Simulation summary

Task: estimate the r²SCAN+rVV10 result for the band of the Hf-O stretch of OH bonded to Hf (mixed with the motion of the slab's own bonds; Hf-O stretch of O bonded to Hf and Si; 2 modes per cell) at the reacting site after the step O-Hf(C5H5)2Cl* + H2O → O-Hf(C5H5)2(OH)* + HCl (earlier: HfCp2Cl2 binds at O-H and loses Cl as HCl) on (101)-oriented alpha-cristobalite SiO$_{2}$ with 4.9 Q3 Si-OH surface sites per nm² (A$_{cell}$ = 1.6 nm²) (remark: the product may have lower forms; less sure, as it couples to atoms that were held).
Answer: share of the named motion in the band 42 %